Calculated properties

Crystal; Symmetry; System; Method; Remark; E_form [eV]
perovskite AlSc₃N; -; V_{N}[0] defect, 40-atom cell, from the pure elements; rVV10; doubtful: it includes the strain energy of another functional's geometry; 4.93
SnSi2Ge3; P3m1; neutral Si vacancy (site 2 of 2), 24-atom cell, from the pure elements; GGA-PBE; -; 2.05
K2BaSi4; Ima2; neutral Ba vacancy (16-fold site), 28-atom cell, from the pure elements; PBE+D3; doubtful: it includes the strain energy of another functional's geometry; 2.94
In4PAs2Sb; Amm2; neutral Sb-on-In antisite (next to 2 As and 2 Sb), 32-atom cell, from the pure elements; PET-MAD-S 1.6 (machine-learned potential); -; 1.39
delafossite CuGaO2; R-3m; neutral Ga vacancy, 28-atom cell, from the pure elements; r²SCAN; -; 6.28
MoB₄; Immm; Hᵢ[0] defect, 40-atom cell, B-rich; GGA-PBE; doubtful: it includes the strain energy of another functional's geometry; 1.44
HfGeO₄; I4₁/a; Ge_{Hf}[0] defect, 24-atom cell, from the pure elements; DFT-LDA; doubtful: it includes the strain energy of another functional's geometry; 8.40
HfZrSe2Te2; P2/m; neutral Hf vacancy, 24-atom cell, from the pure elements; PET-OMat-S (machine-learned potential); doubtful: it includes the strain energy of another functional's geometry; 4.77
L10 PtNi; -; Pt_{Ni}[0] defect, 32-atom cell, Pt-rich; PET-OMat-S (machine-learned potential); -; 0.07
CuKH₃; I4/mcm; V_{Cu}[0] defect, 30-atom cell, from the pure elements; PET-OMat-S (machine-learned potential); -; 0.56
BN; -; V_{B}[0] defect in a sheet, under +1.6% of biaxial strain in its plane, 32-atom cell, N-rich; optB88-vdW; doubtful: it includes the strain energy of another functional's geometry; 7.13
ordered InP₀.₅As₀.₅; Cm; V_{P}[0] defect (site 2 of 3), 24-atom cell, from the pure elements; GGA-PBE; doubtful; 2.17
ordered YTa₀.₅Nb₀.₅O₄; C2; Nb_{Y}[0] defect (site 1 of 2), 24-atom cell, from the pure elements; GGA-PBEsol; -; 5.44
Al₄RhIr; I4/mmm; Nᵢ[0] defect, 24-atom cell, from the pure elements; DFT-LDA; doubtful: it includes the strain energy of another functional's geometry; -1.79
ordered Sc₀.₅Ga₀.₅N; R3̄m; V_{Sc}[0] defect, 28-atom cell, from the pure elements; GGA-PBE; -; 8.15
ordered ScIn₀.₅Ga₀.₅O₃; Cm; V_{O}[0] defect (next to 2 Ga), 30-atom cell, from the pure elements; r²SCAN; -; 5.27